Formula  Case  Method  Remark  Result
clean α-Al2O3(0001) surface  C atom (in C2H7Si; bonded to 3 H and Si; one of 2 alike) of reacted SiHMe3 (split into C2H7Si (on Al and O) and CH3 (on Al)), adsorbate coverage of 0.73 per nm²  r2SCAN+rVV10  other products may be lower  C–H bond length 1.09 Å; C–Si bond length 1.86 Å; vertical position with respect to the top non-H surface atom prior to adsorption 2.8 Å
Mo(110) (clean surface)  C atom (bonded to 3 H and N; one of 8 alike) of intact adsorbed Hf(NMe2)4, adsorbate coverage of 0.89 per nm²  r2SCAN+rVV10  -  C–H bond length 1.10 Å; C–N bond length 1.45 Å; vertical position with respect to the top non-H surface atom prior to adsorption 5.4 Å
amorphous HfO2 with 6.7 OH per nm²  C atom (bonded to 3 H and Si; one of 3 alike) of intact adsorbed SiMe3(NMe2), coverage 0.84 per nm²  r2SCAN+rVV10  one small patch, and a learned potential made the glass  C–H bond length 1.09 Å; C–Si bond length 1.87 Å; vertical position with respect to the top non-H surface atom prior to adsorption 1.2 Å
Ru(0001) (clean surface)  C atom (in CH3; bonded to 3 H, and to 3 Ru of the surface) of reacted HfCp2Me2 (split into C11H13Hf (on Ru) and CH3 (on Ru)), adsorbate coverage of 0.99 per nm²  r2SCAN+rVV10  other products may be lower  C–H bond length 1.11 Å; min. C-Ru bond length (to surface) 2.26 Å; longest C–Ru bond length to the surface 2.32 Å; vertical position with respect to the top non-H surface atom prior to adsorption 1.7 Å
α-cristobalite SiO2(101) with 4.9 single silanols per nm²  C atom (in C4H11N2, which has no bond to the surface; bonded to 3 H and C) of reacted N,N'-dimethylacetamidine (turned into C4H11N2 (with H from the slab, with no bond to the surface)), coverage 0.61 per nm²  r2SCAN+rVV10  other products may be lower  C–H bond length 1.09 Å; d(C–C) 1.49 Å; vertical position with respect to the top non-H surface atom prior to adsorption 1.8 Å
Ir(111) (clean surface)  C atom (in CH2; bonded to 2 H, and to 2 Ir of the surface) of the adsorbed product of the step Me* → CH2* + H* (earlier: Me is adsorbed alone), adsorbate coverage of 0.98 per nm²  r2SCAN+rVV10  the product may have lower forms  C–H bond length 1.09 Å; min. C-Ir bond length (to surface) 2.05 Å; longest C–Ir bond length to the surface 2.08 Å; vertical position with respect to the top non-H surface atom prior to adsorption 1.7 Å
bare non-crystalline InGaZnO4  C atom (bonded to H and 2 C; one of 5 alike) of intact adsorbed aniline, adsorbate coverage of 0.86 per nm²  r2SCAN+rVV10  one small patch, and a learned potential made the glass  C–H bond length 1.08 Å; d(C–C) 1.39 Å; vertical position with respect to the top non-H surface atom prior to adsorption 1.1 Å
beta-Si3N4 (0001) (clean surface)  C atom (in CH3; bonded to 3 H, and to Si of the surface; one of 2 alike) of reacted AlMe2Cl (split into Al (on N), 2 × CH3 (on Si) and Cl (on Si)), adsorbate coverage of 0.67 per nm²  r2SCAN+rVV10  the surface is metastable, as it has a lower form; other products may be lower  C–H bond length 1.09 Å; r(C_ads–Si_surf) 1.87 Å; vertical position with respect to the top non-H surface atom prior to adsorption 1.4 Å